Simulation summary

An ordered alloy with C on 1 of 16 Ge sites in Ge (space group Fd-3m) (neutral Ge15C cell of symmetry F-43m, in tension along [111], other stresses relaxed) was studied in r2SCAN (remark: not checked against measurements; earlier instabilities weren't tested), where its ideal tensile strength (ITS, first local maximum in true stress) equals 11.6 GPa, its engineering strain corresponding to the ideal tensile strength equals 15 % and its relative change in theoretical tensile strength σ<sub>th</sub> vs. the pure host equals -20.6 %.
Within r2SCAN, wurtzite ZnO with Sc on 12.5% of the cation sites and compensating vacancies on 6.25% of the cation sites (stress-free, one quasi-random Zn39Sc6O48 cell) is found to have a cell parameter a of 3.286 Å and a lattice constant c of 5.118 Å.